Computed values

formula  space group  case  method  remark  formation energy E_f [eV]
LaOAt  -  neutral oxygen-site vacancy in a sheet, relative to the pure elements, supercell of 24 atoms  optPBE-vdW  doubtful: it includes the strain energy of another functional's geometry  6.9
Ag2IrF6  No. 162  neutral oxygen at an interstitial site, relative to the pure elements, supercell of 27 atoms  SevenNet-0 (machine-learned potential)  -  0.5
Pb2CdSnSe4  No. 166  neutral lead-site vacancy, relative to the pure elements, supercell of 32 atoms  DFT-LDA  doubtful: it includes the strain energy of another functional's geometry  1.7
Nb2WSi3C6  No. 156  neutral silicon-site vacancy (site 1 of 3), relative to the pure elements, supercell of 48 atoms  GGA-PBEsol  -  5.8
Ca3YAu4  No. 229  neutral oxygen at an interstitial site, relative to the pure elements, supercell of 32 atoms  r²SCAN+rVV10  -  -3.6
MgHg4SeTe4  No. 44  neutral selenium on the mercury site (site 1 of 4), relative to the pure elements, supercell of 30 atoms  r²SCAN+D3(BJ)-ATM  -  1.5
ScRh4Ga3  R-3m  neutral Sc-on-Rh antisite (14-fold site), 32-atom cell, from the pure elements  SCAN+rVV10  doubtful: it includes the strain energy of another functional's geometry  0.5
Sr2ScSbO6  No. 12  neutral oxygen-site vacancy (5-fold site), relative to the pure elements, supercell of 30 atoms  r²SCAN  -  4.6
Ba2PtNi  R3m  neutral Ni vacancy, 28-atom cell, from the pure elements  MACE-MPA-0 (machine-learned potential)  -  0.1
Zr2TaSnSe8  -  neutral tantalum on the zirconium site (site 1 of 2) in a sheet, relative to the pure elements, supercell of 36 atoms  HSE  doubtful: it includes the strain energy of another functional's geometry  1.8
Sc2ZnSnN4  No. 6  neutral nitrogen-site vacancy (next to 3 Sc and 1 Sn), relative to the pure elements, supercell of 32 atoms  HSE  doubtful: it includes the strain energy of another functional's geometry  2.9
SrAlSi2  No. 164  neutral strontium-site vacancy, relative to the pure elements, supercell of 32 atoms  GGA-PBEsol  -  3.2
Ti2TaAl9  Fmmm  neutral Al vacancy (site 2 of 4), 36-atom cell, from the pure elements  r²SCAN  -  2.9
Ba2CaRuO6  I4/m  neutral O vacancy (site 1 of 2), 30-atom cell, from the pure elements  HSE  not the ground state; doubtful: it includes the strain energy of another functional's geometry  0.8
SnSi7Ge8  No. 111  neutral silicon-site vacancy (site 3 of 4), relative to the pure elements, supercell of 32 atoms  PET-OMat-S (machine-learned potential)  -  2.0
Ta4Nb3VC8  P2/m  neutral V-on-Nb antisite (site 1 of 2), 32-atom cell, from the pure elements  r²SCAN  -  0.5